Computed values

In6NP3Sb2 (P3m1) / DFT (PBE) / volume 28 Å³/atom
GdAgCl4 (Pbcn) / PBE+U / largest spin moment on one atom 6.850 μB
W2CO (Cc), 6 GPa / DFT (PBE) / density of states within about 0.4 eV of the Fermi level 0.405 states/eV per atom
TiPBr (P3m1), -1.5% (0001) biaxial strain, out-of-plane dimension fixed / HSE06 hybrid DFT / calculated band gap 1.7 eV